First-principles data

herzenbergite (SnS), +3% biaxial strain in the (100) plane by rev-vdW-DF2 => longest distance from Sn to its first shell of neighbours 2.710 Å, strain normal to the (100) plane -1.668 %
orthorhombic Sn₄GeSi₃ (Pmm2), +1.2% biaxial strain in the (010) plane by r2SCAN meta-GGA => longest distance from Sn to its first shell of neighbours 2.796 Å, strain normal to the (010) plane -0.564 %
monoclinic SnGe₃Se₄ (Pm), +1.5% biaxial strain in the (001) plane by rev-vdW-DF2 => longest distance from Sn to its first shell of neighbours 2.799 Å, strain normal to the (001) plane -0.655 %
Ag12Sn3Sb (Pmm2), -0.8% uniaxial strain along [001] by r2SCAN meta-GGA => longest distance from Sn to its first shell of neighbours 3.043 Å, mean transverse strain 0.300 %
SnGe4SSe4 (C2/m), +1.5% biaxial strain in the (001) plane by DFT (PBEsol) => longest distance from Sn to its first shell of neighbours 2.928 Å, strain normal to the (001) plane -0.912 %
orthorhombic Si₃Ge₂Sn (Imm2), -0.5% biaxial strain in the (001) plane by DFT (PBE) => longest distance from Sn to its first shell of neighbours 2.611 Å, strain normal to the (001) plane 0.377 %
monoclinic Cu₂SnS₃ (Cc), -1.6% uniaxial strain along [010] by DFT-LDA => longest distance from Sn to its first shell of neighbours 2.496 Å, mean transverse strain 0.533 %
monoclinic SnGe₂Si₃N₈ (C2), -1% biaxial strain in the (001) plane by DFT (PBEsol) => longest distance from Sn to its first shell of neighbours 1.985 Å, strain normal to the (001) plane 0.635 %